Computed values

According to a learned potential, on a structure that the potential relaxed and DFT didn't, RbLuF4 (Pnma) has a volume by a learned potential, on a structure that it relaxed and DFT didn't of 18.95 Å³ per atom, a formation energy by a learned potential, on a structure that it relaxed and DFT didn't of -3.931 eV per atom and an energy above rivals by a learned potential, on a structure that it relaxed and DFT didn't of 49 meV per atom.
According to r²SCAN+rVV10, double perovskite K2NaGaF6 (remark: without LO-TO splitting) has a top optical phonon of 568 cm⁻¹.